{"formula": "LuAlO3 perovskite", "xc": "a search for surface states (r²SCAN)", "remark": "may differ on a face or cut of like energy", "calculated extent of unoccupied surface states into the band gap [eV]": 2.29, "calculated intrusion of filled surface bands into the bulk gap [eV]": 0.50, "calculated energy range of the band gap covered by surface states [eV]": 2.79}
{"formula": "stannite-type Cu2ZnSiTe4", "xc": "an optimally tuned hybrid (PBE-based)", "tuned short-range Fock exchange fraction α [%]": 31.0, "spread Ω of the Wannier function used in the optimal tuning [Å²]": 3.17}
{"formula": "Cu1 Sr2 Zn2 (20-1) surface", "sg": "No. 12", "xc": "DFT (r2SCAN)", "remark": "on (20−1), next to Sr and Zn", "r2SCAN energy of H2 fragments coadsorbed on neighboring sites [eV]": -0.87}
{"formula": "Ge2 Ni3 Sr1", "sg": "No. 194", "xc": "DFT (r2SCAN)", "shear elastic modulus [GPa]": 39, "Young's modulus [GPa]": 104}